Calculated properties

compound  symmetry  theory  result
trinickel carbide  R-3c  r2SCAN  bare plasma frequency ωpl 3.66 eV; square root of the mean-square Fermi velocity 2.71 ×10⁵ m/s; ρ0 × λ 11.1 ×10⁻¹⁶ Ω m²; lowest free-carrier plasma energy 3.30 eV; highest plasma frequency ωp in any direction 4.30 eV; figure of merit ρλ along the optimal transport axis 9.29 ×10⁻¹⁶ Ω m²
In2Zr3Te6  C2/m  r2SCAN+rVV10  Te 5s-band center vs. EF (occupied states) -11.92 eV; Te 5p electron count per atom (filled states) 4.4; Te 5p-band center vs. EF (occupied states) -3.52 eV
C18H18CoN4O6  P-1  r2SCAN+rVV10  m(Co) 2.59 Bohr magnetons
NbWRh6  P-6m2  r2SCAN  bulk resistivity times mean free path along the axis where the product is largest 11.3 ×10⁻¹⁶ Ω m²